Calculated properties

low-cristobalite SiO<sub>2</sub> (101) facet terminated by single silanols at 4.9/nm², N atom (in C5H9N2, which has no bond to the surface; bonded to 3 C; one of 2 alike) of reacted 1,3-dimethylimidazol-2-ylidene (turned into C5H9N2 (with H from the slab, with no bond to the surface)), coverage 0.61 per nm² by r2SCAN on r2SCAN+rVV10 geometries (remark: other products may be lower) => ground-state Bader charge of N -1.33 e, Bader charge of N with the core hole (hole charge included) -1.20 e, core-hole-induced increase in the adsorbate's Bader electron count (overestimates CT) 0.11, range (max − min) of N 1s shifts over like atoms in the initial-state approximation 0.08 eV
low-density amorphous InGaZnO<sub>4</sub> (5.53 g/cm³), O atom (bonded to 1 In and 3 Zn at 1.92 to 2.29 Å), defect-free, quenched sample 3 by LAK on r2SCAN geometries (remark: such values missed their lab check; a learned potential made the glass) => ¹⁷O quadrupole coupling constant (C_Q) -1.68 MHz